DFT results

compound  symmetry  system  theory  remark  result
D023 Pd3Tl  -  after r2SCAN structural relaxation  r²SCAN with spin–orbit coupling  -  ballistic-limit conductance per cross-sectional area, current crossing the (001) plane 0.182 ×10¹⁵ S/m²; ballistic-limit conductance per cross-sectional area, current crossing the (100) plane 0.205 ×10¹⁵ S/m²; ballistic-limit conductance per cross-sectional area, current crossing the (110) plane 0.197 ×10¹⁵ S/m²; ballistic-limit conductance per cross-sectional area, current crossing the (101) plane 0.202 ×10¹⁵ S/m²; ballistic-limit conductance per cross-sectional area, current crossing the (111) plane 0.199 ×10¹⁵ S/m²
the gas-phase oxidative addition Mo(CH2CHCH2)Cp(CO) + Si2H6 → Mo(CH2CHCH2)(SiH3)2Cp(CO)  -  -  ωB97X-D3(BJ)  -  ΔSTS (298 K, 1 bar, singlet, step 1 of 2, vs. separated reactants) -183.3 J/(mol K); ΔZPVE (TS minus isolated reactants, singlet PES, step 1 of 2) 8.6 kJ mol⁻¹
(100) face of silicon in the 2×1 reconstruction, with each dimer passivated by one NH2 and one H and NH2 confined to one side of the row  -  etch step (*Si)2(*SiH)Si(NH2) + HF(g) → (*Si)2(*SiH)SiF + NH3(g) (HF replacing NH2), simulation cell of 1.18 nm²  HSE06-D3(BJ)//r²SCAN+rVV10  not checked against measurements  E_ads of the reactant (negative if bound) -0.74 eV; E_rxn (non-interacting products minus non-interacting reactants) -0.74 eV; ΔE (separated reactants → adsorbed products) -1.08 eV; desorption energy of the gas-phase product 0.34 eV
cubic MgO  Fm-3m  primary Mg recoil, 6-fold coordinated by O, 184 atoms in the cell, 0 K, knock-on direction ≈3° from [211] and 37° from an outward bond vector, O atom 3.5 Å ahead and 1.1 Å off that line, one run with recoil energy 56.3 eV  r²SCAN molecular dynamics  -  number of Mg lattice sites left unoccupied 0.00; number of O lattice sites left unoccupied 1; final N_int + N_off-site + N_antisite 2; number of same-species replacements 3; final PKA distance d_final from its starting site 3.0 Å
gas-phase reaction BH2OCH(CH2N(CH3)2)(CH3) → BH2OCH(CH2NCH3)(CH3) + CH3  -  -  CCSD(T)//PBE0-D3(BJ)  not checked against measurements  molar enthalpy of reaction at 298 K 313.1 kJ mol⁻¹
the reaction SiBr3Cl* → SiBr2Cl* + Br* on Si-terminated tetragonal MoSi2(112)  -  -  harmonic transition-state theory on rev-vdW-DF2  this method missed its lab check on barriers  log10 of the forward rate constant in s⁻¹ at 200 °C 8.3; log10 of the forward rate constant in s⁻¹ at 300 °C 9.1; log10 of the forward rate constant in s⁻¹ at 400 °C 9.6; log10 of the reverse reaction rate per site in s⁻¹ at unit coverages and 300 °C -5.0; log₁₀ of the surface reaction probability per collision from the gas phase at 300 °C -3.7
amorphous HfO2 with 6.7 OH per nm²  -  reaction O-H* + HfCp(NMe2)3 → O-Hf(C5H5)(NMe2)2* + HNMe2 (HfCp(NMe2)3 = (cyclopentadienyl)tris(dimethylamido)hafnium) at a full inhibitor layer of 2,2,6,6-tetramethyl-3,5-heptanedione (enol) (bound by Hthd + OH* → C11H19O2* + H2O; 1.7 per nm²), less one molecule per cell,, 1.19 nm² cell  ωB97M-V//r²SCAN+rVV10  not checked against measurements; one patch of a glass that a learned potential made  apparent activation energy relative to the separated reactants -1.09 eV; activation energy Ea referenced to the adsorbed state 0.23 eV; ΔETS = ETS(with inhibitor) − ETS(without inhibitor), best site on each surface 0.72 eV; energy of the adsorbed products relative to the separated reactants -1.90 eV; reaction energy to the fully separated products, referenced to the separated reactants -1.57 eV
entrance-channel complex of the gas-phase MoOCl4 + AlH(CH3)2 → MoH(O)Cl3 + Al(CH3)2Cl exchange reaction  -  singlet spin state  PBE0-D3(BJ)//ωB97X-D3(BJ)  not checked against measurements  298 K enthalpy referenced to the isolated reactants -38.7 kJ mol⁻¹
rearranged, fluorinated (110) surface of rutile TiO2 with terminal and bridging fluorine, after adsorbing 5.2 molecules of HF per square nanometer  -  surface area of 1.15 nm² per cell  r²SCAN+rVV10  a rebuilt layer, which a real surface needn't reach; from a provisional projection; sensitive to the slab's thickness  bond-averaged H-O ICOHP for added H atoms with O coordination number 1 -9.33 eV; ICOBI-derived mean bond order of H–O bonds formed by added H having 1 O in the first coordination shell 0.74
palladium–lead neutral-atom pair in isolation  -  lowest-lying state found, classical elastic scattering, repulsive part of the interaction, Pd initially at rest, vs. Pb lab kinetic energy  scalar-relativistic r²SCAN  not checked against measurements  nuclear stopping cross-section Sn(E) at E = 295 eV 758 eV Å²; nuclear stopping cross-section Sn(E) at E = 884 eV 1500 eV Å²; nuclear stopping cross-section Sn(E) at E = 2947 eV 2880 eV Å²; nuclear stopping cross-section Sn(E) at E = 8841 eV 4850 eV Å²
GaN  P63mc  wurtzite structure, under a constant hydrostatic tension of 2 GPa, in tension along [2-1-10], other stresses relaxed, stress and strain counted from the hydrostatic state  PBEsol  -  true stress at 15% tensile strain 30.0 GPa; true stress at 17.5% tensile strain 32.5 GPa; true stress at 20% tensile strain 34.3 GPa; true stress at 22.5% tensile strain 35.6 GPa; true stress at 25% tensile strain 36.1 GPa; true stress at 26.4% tensile strain 36.0 GPa
In-Ga-Zn oxide (amorphous, 3:1:1 metal atomic ratio)  -  O atom (bonded to 1 In and 2 Ga; to 2 In and 1 Ga without the defect; 2.46 Å from the defect) at interstitial H (charge -1; as H on metal; nearest metals In at 1.8 Å, In at 2.2 Å, Ga at 2.9 Å, In at 3.0 Å and Zn at 3.7 Å)  r2SCAN  such values missed their lab check; a learned potential made the glass; usually not the lowest form at this charge; includes a lasting rearrangement of the glass  ¹⁷O quadrupolar coupling constant C_Q 5.08 MHz; asymmetry parameter of the nuclear quadrupole interaction 0.63
non-crystalline InGaZnO4 formed by cooling at 3 kelvin per picosecond  -  O atom (neighbours Ga at 1.96 Å (which has 5 O), In at 2.16 Å (5 O), In at 2.19 Å (6 O), In at 2.21 Å (4 O); 2.52 Å from the defect) at an O vacancy holding one H (charge +1; as H on metal; the missing O was bonded to 3 Ga; nearest metals Ga at 1.6 Å, Ga at 2.1 Å, Ga at 2.7 Å, Ga at 2.8 Å and In at 3.3 Å)  LAK ΔSCF on r²SCAN geometries  not checked against measurements; a learned potential made the glass; includes a lasting rearrangement of the glass; without the cell's charged background, about 0.2 eV higher per unit of positive charge  O 1s binding energy relative to the average for oxygen in the defect-free film -0.02 eV
gas-phase dissociation AlMe2(AsH3)⁻ → AlMe(AsH3)⁻ + CH3  -  -  ωB97M-V//ωB97X-D3(BJ)  not checked against measurements  0 K dissociation energy 2.80 eV
freestanding rutile-type GeO2 (P42/mnm) nanosheet with (101) faces and a thickness of 5 cation layers  -  nothing adsorbed on either face  one-shot HSE06 on r²SCAN+rVV10 orbitals and geometries  not checked against measurements; the k-mesh can miss a band edge  VBM depth below the mean vacuum level of the two faces 8.68 eV; Eea averaged over the two sides 5.30 eV; theoretical Eg (counting any surface states) 3.38 eV
polar orthorhombic (Pca21) Hf0.5Zr0.5O2 with Gd on 12.5% of the cation sites and Ta on 12.5% of the cation sites  -  stress-free, one quasi-random Hf12Zr12Gd4Ta4O64 cell, uniform polarization reversal with the polar and spacer layers swapping roles  r²SCAN+rVV10  another path to the same state is lower; 4f levels left out  cell volume per cation at the saddle point 36.25 Å³; theoretical Eg (at the transition state) 4.58 eV
SiN(CH3)2 adsorbed on the Ni/Si termination of NiSi(111)  -  -  RPBE//rev-vdW-DF2  the same calculation in rev-vdW-DF2 missed its lab check  formation energy relative to CH4(g), NH3(g), SiH4(g) and H2(g) 1.65 eV
w-AlN  -  O interstitial (O_i), charge -1, spin 1/2, about Cs symmetry, nucleus: Al with 4 N at 1.91 to 1.96 Å and 1 O at 1.95 Å, 1.91 Å from the atom with the most spin, mean of 2 alike  PBEsol on HSE06 geometries  this charge is never the stable one; the isotropic part lacks core polarization  isotropic component of the aluminum-27 hyperfine interaction -5.84 MHz; ²⁷Al dipolar hyperfine coupling b (A∥ = a_iso + 2b) 2.21 MHz
bare W(110)  -  reaction HfCp(NMe2)3 → Hf(C5H5)(NMe2)2* + NMe2* (HfCp(NMe2)3 = (cyclopentadienyl)tris(dimethylamido)hafnium) at a full inhibitor layer of C6H6 (bound by C6H6 → C6H5* + ½ H2; 2.7 per nm²), 1.48 nm² cell, gas at 10 Pa  transition-state theory on rev-vdW-DF2//r²SCAN+rVV10  not checked against measurements; from a constrained structure, not a true saddle; the inhibitors move aside, over an unknown barrier; with estimated vibrations  decadic logarithm of the rate coefficient in s⁻¹ for reaction out of the adsorbed state at 250 °C -20.3
rutile SnO2  -  substitutional Pd impurity at the Sn site (PdSn)  DD-RSH-CAM  less sure for a partly filled d or f shell; the host's gap may be too wide  charge-state transition level (+/0) referenced to the VBM 1.45 eV; charge-state transition level (+/0) under the CBM 2.69 eV; charge-state transition level (0/-) referenced to the VBM 3.41 eV; charge-state transition level (0/-) under the CBM 0.74 eV; charge-state transition level (-/2-) referenced to the VBM 3.78 eV; charge-state transition level (-/2-) under the CBM 0.36 eV
[MoO3(C2H4NO2)(C2H5NO2)]− in water  -  distorted octahedral, singlet, ligand bound by 1 amine N and 2 carboxyl O, protonated at amine N; ligand, in any protonation state: glycinate  B3LYP-D4/C-PCM with no outer waters  -  distance from the most positive H to its bonded N atom 1.027 Å; zero-point vibrational energy 425.5 kJ mol⁻¹; coordination number of Mo 6
alpha-quartz SiO2  P3221  Al on Si's site next to interstitial Cu, charge +1, spin 1/2, about C1 symmetry, nucleus: Si with 4 O at 1.59 to 1.64 Å, 2.8 Å from the atom with the most spin  HSE06  -  local spin population from Voronoi analysis 0.002 electrons; integrated d spin density inside the atomic PAW sphere 0.001 electrons
In-Ga-Zn oxide (amorphous, 5:1:3 metal atomic ratio)  -  O atom (bonded to 2 In and 2 Zn; 3.25 Å from the defect) at an O vacancy holding one H (charge +1; as H on metal; the missing O was bonded to 2 In and 2 Zn; nearest metals Zn at 1.7 Å, In at 2.5 Å, In at 2.7 Å, Zn at 2.8 Å and Ga at 3.1 Å)  LAK on r²SCAN geometries  such values missed their lab check; a learned potential made the glass; includes a lasting rearrangement of the glass  ¹⁷O quadrupolar coupling constant C_Q 2.40 MHz
polar orthorhombic (Pca21) ZrO2 with Ga on 6.25% of the cation sites and Nb on 6.25% of the cation sites  -  zero pressure, one Zr28Ga2Nb2O64 SQS  r2SCAN  not checked against measurements  bulk modulus K (VRH) 180 GPa; VRH shear modulus 94 GPa